Simulation summary

## Mg4Sn3S7 (Imm2)
PET-OMat-S+D3(BJ) (machine-learned potential) results
mean atomic volume: 20.3 Å3/atom

## InTlF₆ (indium thallium fluoride) (R3̄)
DFT-HSE06 results
theoretical Eg: 4.68 eV

## zirconium triselenide (ZrSe₃) (P2₁/m), +1.6% uniaxial strain along [001]
rev-vdW-DF2 results
strain energy Es: 0.629 meV atom⁻¹
uniaxial stress (tension positive): 0.574 GPa

## Zr₅NbC₅ (zirconium niobium carbide) (C2/m), -0.75% uniaxial strain along [001]
optB88-vdW results
electronic DOS in a window of about ±0.4 eV centered on the Fermi energy: 0.344 states/eV per atom

## GeIBr₂ (C2/m), at 3 GPa
rev-vdW-DF2 results
electron band mass: 0.58 m_0

## Ti2Au3 (Cmcm), on the lattice of Ti2Pd3
DFT-PBEsol results
magnetic moment per atom: 0.26 μB per atom

## MnAu₃Cd intermetallic (P2₁/m)
DFT-HSE06 results
formation enthalpy: -0.27 eV atom⁻¹

## ordered Sn₂Te₂.₅S₀.₅ (C2/m)
BEEF-vdW results
remark: doubtful: it includes the strain energy of another functional's geometry
formation enthalpy: -0.17 eV atom⁻¹